When the reaction Ge2H5* → GeH* + GeH4(g) (elimination from an adsorbed fragment; the group's GeH3 leaves with one of its own H atoms) at two bonded surface atoms (Ge-Ge2H5 and Ge-H) on otherwise H-terminated Si(110) (1.25 nm² cell) is calculated with ωB97M-V//r2SCAN+rVV10 (remark: not checked against measurements; the products lie above the transition state; the saddle covers only part of the step), the activation barrier is 1.56 eV and the overall barrier (largest rise from any state to a later one, desorption included) is 1.64 eV.
When the etch step (*N)2SiF2 + H2O(g) → (*N)SiF2(OH) + *NH (H2O breaking the Si-N back bond; once the site has reacted with 1 HF; the site also has a dative bond to *NH2) on β-Si3N4(0001) surface with 6.0 OH groups and 6.0 NH groups per nm² (1.50 nm² cell) is calculated with HSE06-D3(BJ)//r2SCAN+rVV10 (remark: r2SCAN+rVV10 missed its lab check on barriers; the surface is metastable, as it has a lower form), the activation barrier (from the adsorbed state) is 1.14 eV, the transition-state energy (relative to the separated reactants) is 0.36 eV and the reverse barrier (from an intermediate) is 0.37 eV.
When the reaction Hf(MeCp)2Me(OMe) → Hf(MeCp)2(OMe)* + Me* (Hf(MeCp)2Me(OMe) = methoxo(methyl)bis(methylcyclopentadienyl)hafnium) on a-Al2O3 with a surface OH coverage of 7.2 per nm² (2.22 nm² cell) is calculated with HSE06-D3(BJ)//r2SCAN+rVV10 (remark: r2SCAN+rVV10 missed its lab check on barriers; includes a rearrangement of the surface; one patch of a glass that a learned potential made; the slab has a lower form), the activation barrier (from the adsorbed state) is 1.10 eV.
We ran r2SCAN+rVV10 on the reaction Si-H* + HfCp2Cl2 → Si-Hf(C5H5)Cl2* + CpH (HfCp2Cl2 = dichlorobis(cyclopentadienyl)hafnium) on Si(100)-(2×1), with one H on each dimer atom (1.18 nm² cell) (remark: this method missed its lab check on barriers) and found that its activation barrier (from the adsorbed state) is 2.17 eV and its transition-state energy (relative to the separated reactants) is 1.62 eV.
When the reaction O-MoCl4* + N2H4 → O-MoCl3(NHNH2)* + HCl (co-reactant's ligand exchange; following O-H* + MoCl5 → O-MoCl4* + HCl; the grafted Mo is bonded to one O of the surface) on α-cristobalite SiO2(101) with 4.9 single silanols per nm² (1.63 nm² cell) is calculated with HSE06-D3(BJ)//r2SCAN+rVV10 with a ωB97M-V cluster correction (remark: r2SCAN+rVV10 missed its lab check on barriers; a lower path may exist), the activation barrier (from the adsorbed state) is 1.57 eV and the transition-state energy (relative to the separated reactants) is -0.09 eV.
When the reaction O-H* + Ru(EtCp)(NC4H4) → O-Ru(EtCp)* + pyrrole (Ru(EtCp)(NC4H4) = (ethylcyclopentadienyl)(pyrrolyl)ruthenium) on a-HfO2 with a surface OH coverage of 6.7 per nm² (1.19 nm² cell) is calculated with optB88-vdW//r2SCAN+rVV10 (remark: r2SCAN+rVV10 missed its lab check on barriers; one patch of a glass that a learned potential made), the activation barrier (from the adsorbed state) is 1.56 eV and the transition-state energy (relative to the separated reactants) is -0.41 eV.
We ran rev-vdW-DF2//r2SCAN+rVV10 on the reaction MoO2Cl2 → MoO2Cl2* (between the inhibitors) at a full inhibitor layer of ethanethiol (bound by EtSH → C2H5S* + ½ H2; 5.9 per nm²) on bare molybdenum(110) (1.54 nm² cell) (remark: not checked against measurements; the adsorbed precursor is ionized, so this holds only at about one per cell; the inhibitors move aside, over an unknown barrier; the top may be a constrained point on the way into the layer) and found that its activation barrier (from the adsorbed state) is 1.02 eV.
We ran HSE06-D3(BJ)//r2SCAN+rVV10 with a ωB97M-V cluster correction on the reaction SiH2Cl2(g) → SiH2Cl* + Cl* (dissociative adsorption) at the two atoms of one dimer (bare Si and bare Si) on H-covered silicon (001) surface with 2×1 periodicity, apart from the reaction site, containing one C atom in the nearest like top-layer site not bonded to the reaction site (2.36 nm² cell) (remark: r2SCAN+rVV10 missed its lab check on barriers) and found that its activation barrier (from the adsorbed state) is 0.17 eV, its transition-state energy (relative to the separated reactants) is -0.40 eV, its reverse barrier is 2.08 eV and its overall barrier (largest rise from any state to a later one) is 0.17 eV.
We ran HSE06-D3(BJ)//r2SCAN+rVV10 on the reaction H* + H* → H2(g) (recombinative desorption) at neighbouring atoms of two dimers in one row (Si-H and Si-H) on otherwise clean Si(001)-2×1 with one As atom occupying the closest equivalent top site that is not bonded to the site (2.36 nm² cell) (remark: r2SCAN+rVV10 missed its lab check on barriers; a bare dimer is flat rather than buckled in some state) and found that its activation barrier is 2.25 eV and its reverse barrier (from the adsorbed products) is 0.15 eV.
We ran rev-vdW-DF2//r2SCAN+rVV10 on the reaction [C4H9S]* + WF6 → F* + [C4H9S]WF5 at a full inhibitor layer of butanethiol (bound by BuSH → C4H9S* + ½ H2; 5.6 per nm²) on clean TiN(100) surface (1.78 nm² cell) (remark: not checked against measurements; from a constrained structure, not a true saddle; its electronic state is in doubt; the constraint may raise the top; the reference layer relaxed to a lower form; the top may be a constrained point on the way into the layer) and found that its activation barrier (from the adsorbed state) is 2.01 eV.
We ran r2SCAN+rVV10 on the reaction Hf(NMe2)4 → Hf(NMe2)3* + NMe2* (Hf(NMe2)4 = tetrakis(dimethylamido)hafnium) on amorphous WO3 surface bearing 4.1 OH groups per square nanometer, a model of the native oxide on W metal (1.46 nm² cell) (remark: this method missed its lab check on barriers; a lower path may exist; one patch of a glass that a learned potential made) and found that its activation barrier (from the adsorbed state) is 0.31 eV and its transition-state energy (relative to the separated reactants) is -1.65 eV.
When the etch step CCl4(g) → CCl3 (near the surface, with no covalent bond to it) + Cl (on 1 Ti), where the CCl3 is held as a cation (CCl4 breaking its C-Cl bond) on bare anatase TiO2(101) (1.16 nm² cell) is calculated with rev-vdW-DF2//r2SCAN+rVV10 (remark: not checked against measurements; the saddle may be that of another motion), the activation barrier (from the adsorbed state) is 1.21 eV, the transition-state energy (relative to the separated reactants) is 0.75 eV, the reverse barrier is 0.18 eV and the overall barrier (largest rise from any state to a later one) is 1.21 eV.
When the reaction C5H13O2Si* + H2O → C5H14O3Si + H* at a full inhibitor layer of trimethoxy(propyl)silane (bound by Si(nPr)(OMe)3 → SiC5H13O2* + CH2O* + ½ H2; 2.0 per nm²) on bare tungsten(110) (1.48 nm² cell) is calculated with rev-vdW-DF2//r2SCAN+rVV10 (remark: r2SCAN+rVV10 missed its lab check on layers' densities and losses; a lower path may exist; other bonds change too; the reference surface relaxed to a lower form), the activation barrier (from the adsorbed state) is 1.20 eV and the transition-state energy (relative to the separated reactants) is 0.90 eV.
We ran HSE06-D3(BJ)//r2SCAN+rVV10 on the reaction CH3* + H* → CH4(g) (recombinative desorption) at two bonded surface atoms (Ga-CH3 and N-H) on otherwise adsorbate-free GaN(11-20) surface (1.14 nm² cell) (remark: r2SCAN+rVV10 missed its lab check on barriers) and found that its activation barrier is 2.13 eV and its reverse barrier (from the adsorbed products) is 1.41 eV.
We ran r2SCAN+rVV10 on the reaction Hf(OtBu)4 → Hf(OtBu)3* + OtBu* (Hf(OtBu)4 = tetrakis(tert-butoxo)hafnium) on bare copper(111) (1.48 nm² cell) (remark: this method missed its lab check on barriers; crowded by its periodic images) and found that its activation barrier (from the adsorbed state) is 0.59 eV and its transition-state energy (relative to the separated reactants) is -1.03 eV.
When the reaction Mo(cht)(CO)3 → C10H7MoO3* + H* (by C-H scission; Mo(cht)(CO)3 = tricarbonyl(cycloheptatriene)molybdenum) on bare platinum(111) (1.07 nm² cell) is calculated with optB88-vdW//r2SCAN+rVV10 (remark: r2SCAN+rVV10 missed its lab check on barriers; a lower, reacted state exists; crowded by its periodic images; its electronic state is in doubt; the adsorbed molecule has a nearly broken bond), the activation barrier (from the adsorbed state) is 1.24 eV.